Relaxed structures from a DFT study of the Zn vacancy at the Se core of the 30° Shockley partial in ZnSe (F-43m)

They can include metastable forms and reference structures, such as a clean host or a free molecule. Learned potentials proposed many of the starting structures, and made any amorphous part.

The defect in the dipole's cell (Se288Zn287), relaxed in r2SCAN:
575
Lattice="21.4935 -19.6491 0.9503 20.2659 19.6491 -1.1305 0 0 16.0278" pbc="T T T"
Se 11.012 9.386 -0.539
Zn 27.238 10.246 -0.514
Se 27.239 12.676 -0.468
Se 15.687 6.107 -0.39
Se 22.657 6.124 -0.353
Zn 17.994 6.914 -0.354
Zn 24.947 6.964 -0.411
Se 17.987 9.379 -0.38
Se 24.937 9.405 -0.425
Zn 13.338 10.18 -0.444
Zn 20.297 10.199 -0.374
Se 13.361 12.66 -0.436
Zn 15.692 13.46 -0.362
Zn 22.625 13.488 -0.373
Zn 22.701 3.675 -0.276
Se 20.312 12.657 -0.348
Se 22.658 15.94 -0.298
Zn 18.081 16.76 -0.261
Se 25.243 -0.425 -0.077
Zn 20.569 0.397 -0.109
Zn 27.485 0.463 -0.098
Zn 25.42 -2.882 0.115
Se 30.21 -3.623 0.23
Zn 11.54 -2.854 0.249
Zn 30.191 -6.128 0.322
Zn 9.291 -6.158 0.547
Se 9.276 -3.74 0.628
Zn 32.562 -2.914 0.576
Se 37.239 -3.72 0.665
Zn 4.708 -2.861 0.787
Se 39.704 -0.426 0.816
Se 4.784 -0.411 0.924
Se 32.781 -0.417 0.862
Zn 37.424 0.417 0.863
Zn 2.527 0.437 0.987
Zn 9.437 0.29 1.115
Se 37.59 2.866 1.061
Zn 5.119 3.693 1.221
Zn 33.089 3.79 1.205
Se 33.074 6.204 1.272
Zn 30.747 0.666 1.404
Se 9.826 2.771 1.381
Zn 7.523 6.913 1.405
Se 30.759 3.031 1.454
Se 12.17 6.048 1.529
Zn 28.411 7.025 1.462
Se 28.411 9.448 1.476
Zn 26.084 13.502 1.547
Zn 12.205 3.533 1.571
Se 26.131 6.156 1.589
Zn 14.488 6.878 1.601
Se 14.496 9.362 1.568
Se 21.466 9.391 1.627
Zn 16.815 10.177 1.62
Zn 23.771 10.22 1.585
Se 16.842 12.647 1.642
Se 23.775 12.665 1.617
Se 16.951 2.846 1.706
Se 23.892 2.855 1.737
Zn 19.242 3.659 1.734
Zn 26.152 3.72 1.66
Se 19.184 6.118 1.658
Zn 21.483 6.938 1.65
Zn 19.162 13.471 1.661
Se 19.212 15.932 1.736
Zn 21.534 16.775 1.72
Se 14.878 -0.425 1.942
Se 21.774 -0.42 1.913
Se 28.71 -0.407 1.931
Zn 17.147 0.391 1.884
Zn 24.049 0.41 1.906
Se 24.253 -16.762 2.119
Zn 19.648 -15.941 2.137
Se 19.622 -3.683 2.078
Se 26.64 -3.672 2.141
Zn 14.985 -2.859 2.117
Zn 21.918 -2.869 2.073
Se 19.708 -13.492 2.209
Se 26.663 -13.493 2.232
Zn 22.032 -12.668 2.19
Se 22.046 -10.213 2.208
Zn 17.42 -9.387 2.245
Zn 24.367 -9.403 2.224
Se 17.384 -6.95 2.218
Se 24.356 -6.941 2.186
Zn 19.688 -6.127 2.17
Zn 26.675 -6.147 2.232
Se 12.705 -3.71 2.249
Zn 28.961 -2.894 2.188
Zn 15.128 -12.636 2.292
Se 15.106 -10.206 2.32
Se 29.023 -10.249 2.316
Se 31.359 -6.946 2.346
Zn 12.757 -6.127 2.32
Zn 31.346 -9.438 2.398
Zn 10.463 -9.392 2.482
Se 10.454 -6.971 2.528
Zn 33.696 -6.18 2.513
Se 33.744 -3.696 2.582
Zn 8.137 -2.83 2.638
Zn 36.099 -2.902 2.674
Se 5.832 -3.716 2.758
Zn 40.86 0.421 2.838
Se 36.254 -0.433 2.858
Zn 6.019 0.381 2.913
Zn 34.006 0.462 2.888
Se 8.219 -0.473 3.003
Se 1.379 -0.414 2.981
Zn 36.486 3.722 3.079
Se 6.27 2.848 3.211
Se 34.161 2.888 3.189
Zn 31.915 7.018 3.292
Zn 8.677 3.522 3.392
Se 8.677 6.045 3.406
Zn 29.554 3.823 3.473
Se 29.594 6.23 3.451
Zn 11.002 6.878 3.509
Se 11.009 9.374 3.462
Zn 27.241 10.254 3.491
Se 27.244 12.684 3.532
Se 13.439 2.805 3.624
Se 15.69 6.104 3.617
Zn 24.953 6.971 3.597
Se 17.99 9.382 3.627
Se 24.941 9.411 3.582
Zn 13.334 10.177 3.562
Zn 20.301 10.203 3.632
Se 13.361 12.658 3.571
Zn 15.692 13.46 3.646
Zn 22.632 13.494 3.629
Se 27.333 2.889 3.669
Zn 15.739 3.632 3.69
Zn 22.717 3.682 3.735
Se 22.664 6.131 3.656
Zn 17.999 6.917 3.654
Se 20.318 12.661 3.658
Se 22.673 15.946 3.706
Se 11.461 -0.513 3.796
Se 20.437 2.853 3.754
Zn 18.086 16.762 3.751
Se 18.327 -0.417 3.914
Se 25.241 -0.423 3.931
Zn 13.675 0.332 3.949
Zn 20.603 0.404 3.909
Zn 27.484 0.464 3.908
Se 20.773 -16.774 4.134
Zn 23.105 -15.939 4.122
Se 16.155 -3.685 4.134
Se 23.115 -3.681 4.093
Zn 18.445 -2.861 4.075
Zn 25.421 -2.881 4.123
Se 23.176 -13.484 4.194
Zn 18.573 -12.661 4.224
Zn 25.508 -12.672 4.227
Se 18.57 -10.216 4.247
Se 25.531 -10.208 4.236
Zn 20.886 -9.396 4.214
Se 20.861 -6.946 4.18
Zn 16.219 -6.119 4.224
Zn 23.172 -6.138 4.182
Se 30.209 -3.619 4.236
Se 16.251 -13.486 4.286
Zn 13.949 -9.386 4.335
Zn 27.862 -9.412 4.3
Se 13.919 -6.959 4.318
Se 27.867 -6.933 4.251
Zn 30.19 -6.123 4.328
Zn 11.584 -2.841 4.298
Se 11.635 -10.21 4.463
Zn 9.295 -6.139 4.548
Se 9.289 -3.729 4.608
Zn 32.562 -2.913 4.582
Se 37.243 -3.719 4.675
Zn 4.726 -2.854 4.775
Se 39.718 -0.425 4.844
Se 4.813 -0.403 4.93
Se 32.778 -0.416 4.868
Zn 37.435 0.417 4.879
Zn 2.55 0.435 4.988
Se 37.594 2.866 5.072
Zn 5.113 3.696 5.188
Zn 33.088 3.795 5.213
Se 33.072 6.209 5.28
Zn 30.745 0.668 5.41
Se 9.914 2.78 5.434
Zn 7.519 6.925 5.37
Se 30.759 3.033 5.46
Se 12.191 6.095 5.53
Zn 28.411 7.024 5.468
Se 28.411 9.447 5.48
Zn 26.098 13.51 5.545
Zn 12.242 3.607 5.598
Se 26.132 6.156 5.597
Zn 14.51 6.902 5.612
Se 14.505 9.38 5.574
Se 21.47 9.397 5.634
Zn 16.824 10.188 5.628
Zn 23.775 10.228 5.591
Se 16.851 12.657 5.649
Se 23.786 12.676 5.622
Zn 10.312 0.296 5.698
Se 16.951 2.851 5.718
Se 23.895 2.857 5.75
Zn 19.242 3.664 5.746
Zn 26.155 3.721 5.669
Se 19.185 6.123 5.667
Zn 21.484 6.943 5.658
Zn 19.172 13.479 5.667
Se 19.231 15.94 5.745
Zn 21.557 16.781 5.725
Se 21.778 -0.418 5.936
Se 28.709 -0.406 5.938
Zn 17.156 0.398 5.911
Zn 24.053 0.412 5.918
Se 14.889 -0.421 5.959
Se 24.252 -16.762 6.119
Se 19.622 -3.68 6.093
Zn 15.006 -2.851 6.149
Zn 21.919 -2.867 6.083
Zn 19.653 -15.943 6.151
Se 19.71 -13.493 6.221
Se 26.662 -13.491 6.229
Zn 22.035 -12.67 6.205
Se 22.047 -10.215 6.219
Zn 24.368 -9.405 6.237
Se 17.38 -6.941 6.231
Se 24.357 -6.942 6.196
Zn 19.686 -6.124 6.18
Zn 26.676 -6.147 6.244
Se 26.639 -3.672 6.15
Zn 28.96 -2.893 6.196
Zn 15.126 -12.63 6.302
Se 15.103 -10.199 6.337
Se 29.022 -10.242 6.311
Zn 17.417 -9.379 6.254
Se 31.359 -6.945 6.35
Zn 12.769 -6.148 6.339
Se 12.733 -3.732 6.275
Zn 31.347 -9.437 6.398
Zn 10.467 -9.409 6.481
Se 10.463 -6.989 6.515
Zn 33.697 -6.18 6.519
Se 33.743 -3.696 6.588
Zn 8.177 -2.862 6.628
Zn 36.098 -2.903 6.681
Se 5.858 -3.698 6.755
Se 8.234 -0.431 6.856
Se 36.248 -0.434 6.863
Zn 40.905 0.417 6.859
Zn 6.014 0.472 6.891
Zn 34.002 0.463 6.894
Se 1.441 -0.409 7.014
Zn 36.485 3.722 7.086
Se 6.29 2.9 7.195
Se 34.16 2.89 7.195
Zn 31.915 7.023 7.302
Zn 8.692 3.65 7.358
Se 8.675 6.122 7.391
Zn 29.555 3.824 7.48
Se 29.594 6.231 7.458
Zn 11.017 6.907 7.515
Se 11.013 9.396 7.467
Zn 27.239 10.247 7.496
Se 27.243 12.679 7.535
Se 13.445 2.826 7.633
Se 15.69 6.114 7.628
Zn 24.95 6.968 7.604
Se 17.993 9.387 7.635
Se 24.938 9.41 7.588
Zn 13.341 10.184 7.572
Zn 20.304 10.208 7.639
Se 13.365 12.664 7.578
Zn 22.642 13.498 7.634
Se 27.335 2.889 7.677
Zn 15.745 3.64 7.716
Zn 22.708 3.68 7.745
Se 22.661 6.13 7.664
Zn 17.998 6.921 7.666
Se 20.327 12.668 7.665
Zn 15.695 13.462 7.653
Se 22.699 15.955 7.714
Se 11.527 -0.469 7.837
Se 20.427 2.854 7.767
Zn 18.089 16.759 7.754
Se 18.31 -0.413 7.941
Se 25.243 -0.423 7.942
Zn 20.585 0.404 7.927
Zn 27.485 0.464 7.917
Zn 13.802 0.376 8.03
Se 20.791 -16.777 8.145
Zn 23.125 -15.948 8.134
Se 23.116 -3.68 8.102
Zn 18.433 -2.853 8.089
Zn 25.421 -2.88 8.131
Se 23.186 -13.492 8.206
Zn 18.57 -12.659 8.23
Zn 25.522 -12.685 8.238
Se 25.537 -10.219 8.246
Zn 20.885 -9.394 8.221
Se 20.861 -6.945 8.188
Zn 16.215 -6.106 8.24
Zn 23.171 -6.136 8.19
Se 16.147 -3.677 8.166
Se 30.208 -3.622 8.243
Se 16.25 -13.486 8.293
Se 18.569 -10.214 8.252
Zn 27.869 -9.429 8.311
Se 27.869 -6.944 8.26
Zn 30.19 -6.128 8.335
Zn 11.582 -2.857 8.271
Zn 13.945 -9.374 8.354
Se 13.912 -6.945 8.353
Se 11.632 -10.204 8.476
Zn 9.308 -6.198 8.532
Se 9.311 -3.778 8.576
Zn 32.56 -2.914 8.589
Se 37.245 -3.718 8.68
Zn 4.758 -2.866 8.779
Se 39.713 -0.427 8.836
Zn 9.51 0.392 8.843
Se 32.776 -0.416 8.874
Zn 37.431 0.418 8.878
Se 4.981 -0.402 8.984
Zn 2.652 0.418 9.022
Se 37.596 2.866 9.076
Zn 5.145 3.685 9.205
Zn 33.087 3.795 9.22
Se 33.071 6.209 9.287
Zn 30.744 0.668 9.417
Se 9.842 2.794 9.36
Zn 7.54 6.904 9.411
Se 30.759 3.033 9.468
Se 12.165 6.079 9.527
Zn 28.411 7.023 9.475
Se 28.411 9.447 9.487
Se 26.131 6.155 9.603
Zn 14.489 6.884 9.626
Se 14.5 9.369 9.582
Se 21.465 9.391 9.641
Zn 16.818 10.18 9.637
Zn 23.77 10.22 9.599
Se 23.78 12.669 9.63
Zn 26.094 13.486 9.556
Se 16.926 2.838 9.734
Zn 12.266 3.574 9.655
Zn 26.152 3.719 9.676
Se 19.177 6.115 9.675
Zn 21.475 6.936 9.666
Se 16.849 12.651 9.656
Zn 19.17 13.473 9.674
Se 19.228 15.935 9.748
Zn 21.554 16.772 9.728
Se 23.892 2.855 9.756
Zn 19.208 3.651 9.757
Se 21.773 -0.419 9.945
Se 28.71 -0.407 9.946
Zn 17.016 0.355 9.906
Zn 24.047 0.41 9.927
Se 24.289 -16.774 10.132
Se 19.619 -3.679 10.102
Zn 21.913 -2.868 10.091
Zn 14.986 -2.724 10.146
Se 14.757 -0.347 10.107
Zn 19.655 -15.943 10.154
Se 19.71 -13.494 10.225
Se 26.679 -13.504 10.248
Zn 22.033 -12.669 10.207
Se 22.047 -10.215 10.224
Zn 24.368 -9.405 10.24
Se 17.382 -6.944 10.237
Se 24.357 -6.943 10.201
Zn 19.685 -6.12 10.187
Zn 26.676 -6.148 10.247
Se 26.64 -3.674 10.156
Zn 28.961 -2.895 10.203
Zn 15.126 -12.633 10.309
Se 29.027 -10.257 10.328
Se 15.105 -10.203 10.343
Zn 17.418 -9.379 10.261
Se 12.692 -3.656 10.309
Zn 31.349 -9.438 10.41
Se 31.359 -6.946 10.358
Zn 12.748 -6.085 10.358
Zn 10.467 -9.397 10.495
Se 10.452 -6.973 10.54
Zn 33.696 -6.18 10.526
Se 33.743 -3.695 10.594
Zn 8.213 -3.058 10.625
Zn 36.097 -2.902 10.685
Se 5.859 -3.713 10.769
Zn 40.889 0.42 10.842
Se 8.573 -0.617 10.864
Se 36.247 -0.433 10.865
Zn 34 0.463 10.898
Se 1.422 -0.416 10.98
Zn 5.986 0.484 11.061
Zn 36.485 3.72 11.091
Se 6.327 2.868 11.231
Se 34.16 2.889 11.201
Zn 31.913 7.023 11.308
Zn 8.751 3.529 11.414
Se 8.694 6.043 11.419
Zn 29.553 3.823 11.487
Se 29.593 6.231 11.466
Zn 11.021 6.889 11.524
Se 11.01 9.382 11.476
Zn 27.228 10.225 11.505
Se 13.345 2.669 11.61
Se 15.669 6.069 11.628
Zn 24.943 6.957 11.611
Se 17.983 9.368 11.641
Se 24.927 9.397 11.596
Zn 13.337 10.18 11.576
Zn 20.293 10.193 11.647
Se 13.362 12.661 11.584
Se 27.216 12.653 11.552
Zn 22.631 13.483 11.646
Se 27.334 2.888 11.683
Zn 15.58 3.561 11.686
Zn 22.699 3.672 11.75
Se 22.654 6.121 11.67
Zn 17.969 6.895 11.668
Se 20.316 12.654 11.673
Zn 15.692 13.46 11.658
Se 22.677 15.938 11.72
Se 10.82 -0.502 11.787
Se 20.419 2.845 11.768
Zn 18.085 16.76 11.757
Se 18.281 -0.416 11.931
Se 25.243 -0.426 11.947
Zn 20.553 0.394 11.926
Zn 27.485 0.463 11.924
Se 20.792 -16.777 12.147
Zn 23.127 -15.948 12.134
Se 16.129 -3.675 12.149
Se 23.116 -3.683 12.108
Zn 25.421 -2.883 12.138
Zn 18.411 -2.849 12.09
Se 23.184 -13.493 12.206
Zn 18.571 -12.661 12.235
Zn 25.515 -12.679 12.239
Se 25.536 -10.215 12.249
Zn 20.886 -9.395 12.226
Se 20.862 -6.946 12.193
Zn 16.211 -6.094 12.236
Zn 23.172 -6.138 12.196
Se 16.251 -13.489 12.298
Se 18.571 -10.217 12.257
Zn 27.867 -9.42 12.314
Se 13.91 -6.944 12.341
Se 27.868 -6.939 12.265
Zn 30.191 -6.127 12.343
Se 30.209 -3.622 12.251
Zn 11.434 -2.892 12.294
Zn 13.942 -9.373 12.352
Se 11.63 -10.204 12.484
Zn 9.275 -6.233 12.575
Zn 32.561 -2.914 12.596
Se 9.209 -3.818 12.684
Se 37.242 -3.719 12.685
Zn 4.735 -2.895 12.804
Se 39.71 -0.426 12.83
Se 32.776 -0.417 12.881
Zn 37.428 0.417 12.881
Se 4.852 -0.434 12.975
Zn 2.565 0.429 12.998
Se 37.595 2.865 13.081
Zn 5.128 3.691 13.234
Zn 33.086 3.794 13.226
Se 33.071 6.208 13.293
Zn 30.744 0.668 13.423
Zn 7.531 6.916 13.39
Se 9.909 2.809 13.493
Se 30.758 3.033 13.474
Zn 12.282 3.61 13.526
Zn 28.409 7.019 13.484
Se 28.409 9.442 13.497
Se 12.185 6.102 13.552
Se 26.129 6.152 13.61
Zn 14.506 6.896 13.612
Se 14.503 9.376 13.588
Se 21.459 9.383 13.649
Zn 16.821 10.183 13.639
Zn 23.763 10.213 13.608
Se 23.77 12.66 13.642
Zn 26.083 13.484 13.576
Se 16.904 2.823 13.705
Zn 19.189 3.637 13.747
Zn 26.151 3.717 13.682
Se 19.169 6.104 13.677
Zn 21.466 6.927 13.67
Se 16.845 12.652 13.662
Zn 19.165 13.473 13.68
Zn 21.541 16.774 13.737
Se 14.732 -0.435 13.843
Se 23.891 2.852 13.76
Se 19.218 15.934 13.753
Se 21.771 -0.423 13.939
Zn 16.985 0.345 13.898
Zn 24.045 0.408 13.929
Se 28.71 -0.408 13.953
Zn 10.207 0.372 13.957
Se 24.271 -16.77 14.135
Se 19.616 -3.682 14.099
Zn 21.91 -2.87 14.094
Zn 19.654 -15.943 14.158
Se 19.71 -13.494 14.23
Se 26.671 -13.498 14.241
Zn 22.034 -12.67 14.212
Se 22.048 -10.216 14.229
Zn 24.369 -9.406 14.247
Se 17.381 -6.946 14.233
Se 24.358 -6.944 14.208
Zn 19.684 -6.123 14.191
Se 26.641 -3.675 14.164
Zn 28.961 -2.896 14.21
Zn 14.991 -2.777 14.169
Zn 15.125 -12.634 14.312
Se 15.104 -10.204 14.342
Se 29.025 -10.25 14.326
Zn 17.417 -9.382 14.263
Zn 12.741 -6.105 14.342
Zn 26.677 -6.15 14.256
Se 12.684 -3.679 14.261
Zn 31.35 -9.441 14.417
Se 31.359 -6.948 14.366
Zn 10.465 -9.409 14.508
Zn 33.696 -6.181 14.533
Se 10.452 -6.988 14.559
Se 33.743 -3.697 14.602
Zn 8.121 -2.871 14.716
Zn 36.097 -2.903 14.692
Se 5.821 -3.727 14.797
Zn 40.868 0.42 14.848
Se 36.248 -0.434 14.871
Zn 34.001 0.461 14.905
Se 8.163 -0.46 14.986
Se 1.393 -0.414 14.984
Zn 5.968 0.47 15.004
Zn 36.484 3.72 15.096
Se 6.279 2.899 15.24
Se 34.16 2.887 15.206
Zn 31.914 7.019 15.317
Zn 8.681 3.653 15.418
Se 8.67 6.123 15.423
Zn 29.554 3.822 15.495
Se 29.593 6.229 15.474
Zn 11.017 6.894 15.54
Se 13.441 2.823 15.632
Se 27.334 2.887 15.69
Zn 15.742 3.632 15.696
Se 20.419 2.847 15.764
Se 11.465 -0.431 15.947
Se 18.293 -0.421 15.91
Zn 13.784 0.361 15.889
Zn 23.117 -15.944 16.145
Se 23.115 -3.682 16.112
Zn 18.43 -2.856 16.093
Se 20.782 -16.776 16.154
Se 23.183 -13.489 16.212
Zn 18.571 -12.66 16.24
Zn 25.519 -12.683 16.248
Zn 20.885 -9.396 16.231
Se 20.861 -6.947 16.197
Zn 16.216 -6.127 16.241
Zn 23.171 -6.137 16.201
Se 16.148 -3.701 16.153
Se 16.251 -13.489 16.303
Se 18.57 -10.216 16.262
Se 25.536 -10.217 16.256
Zn 27.869 -9.429 16.323
Se 13.91 -6.953 16.333
Se 27.869 -6.945 16.273
Zn 13.943 -9.381 16.354
Se 11.632 -10.209 16.495
